{"compound": "Ba3Sr3Pb2SbGe3", "space_group": "C2", "method": "SevenNet-0 (machine-learned potential)", "bulk elastic modulus [GPa]": 29}
{"compound": "BeMnO2", "space_group": "I-42d", "method": "r2SCAN meta-GGA", "remark": "not the ground state", "bulk elastic modulus [GPa]": 165}
{"compound": "ordered Ga2.5Al0.5NAs2", "space_group": "Cm", "method": "PET-OMAD-S (machine-learned potential)", "bulk elastic modulus [GPa]": 83}
{"compound": "Cr3As2O8", "space_group": "P-1", "method": "MACE-MPA-0 (machine-learned potential)", "remark": "not the ground state", "bulk elastic modulus [GPa]": 59}
{"compound": "Sn7Ge5Pb2", "space_group": "Cm", "method": "PET-MAD-S 1.6 (machine-learned potential)", "bulk elastic modulus [GPa]": 45}
{"compound": "Au7Ag2", "space_group": "P-31m", "method": "DFT (PBEsol)", "bulk elastic modulus [GPa]": 164}
{"compound": "TaCoSi", "space_group": "F-43m", "method": "PET-OMat-S (machine-learned potential)", "bulk elastic modulus [GPa]": 192}
{"compound": "ZrCo5", "space_group": "F-43m", "method": "PET-OMat-S (machine-learned potential)", "bulk elastic modulus [GPa]": 159}